First-principles data

| compound | symmetry | case | theory | computed bandgap energy [eV] |
|---|---|---|---|---|
| Mg2Be4P3N | Cm | (010) surface, 5.3 Å film | HSE06@PBE | 1.5 |